{"compound": "RuCo", "space_group": "P2/m", "method": "AM05", "remark": "doubtful", "average volume per atom [A^3/atom]": 11.7}
{"compound": "tetragonal Ba₂TiSnO₆", "space_group": "#123", "system": "under biaxial strain of +2% in the (110) plane", "method": "PBEsol", "average volume per atom [A^3/atom]": 13.6}
{"compound": "MnSnSe3", "space_group": "R3", "system": "-1% uniaxial strain along [0001]", "method": "MACE-MPA-0 (machine-learned potential)", "average volume per atom [A^3/atom]": 24.7}
{"compound": "monoclinic ordered Mg₀.₅Hg₀.₅Se", "space_group": "#6", "system": "under biaxial strain of +0.5% in the (001) plane", "method": "PBEsol", "average volume per atom [A^3/atom]": 27.6}